Computed values

HSE gives Y on Al's site next to Zr on Al's site in wurtzite AlN [P63mc] (charge 0, spin 1/2, about Cs symmetry, nucleus: Al with 4 N at 1.87 to 1.93 Å, 3.0 Å from the atom with the most spin) a ²⁷Al CQ of -3.89 MHz, a ηQ of 0.57, a spin density integrated over the atom's Voronoi cell of 0.016 electrons, a s-orbital spin population in the atom's PAW sphere of 0.003 electrons, a l = 1 component of the spin population in the atom's PAW sphere of 0.001 electrons and an atomic d spin population ρd (PAW sphere) of 0.005 electrons. HSE predicts that Sc on Al's site in alpha-Al2O3 [R-3c] (charge +1, spin 1/2, about C1 symmetry, nucleus: Al with 6 O at 1.84 to 1.97 Å, 1.92 Å from the atom with the most spin) (remark: the sign means little, as η is near 1) has a ²⁷Al CQ of 2.69 MHz and a ηQ of 0.96.